* Pd3Bi5Te in No. 156: GGA-PBEsol logarithmic mean energy of the phonons that couple, with spin-orbit coupling 8.5 meV, London penetration depth without defects, with spin-orbit coupling 50 nm, coherence length without defects, with spin-orbit coupling 1954 nm, product of λ and the phonons' mean square energy, with spin-orbit coupling 45 meV²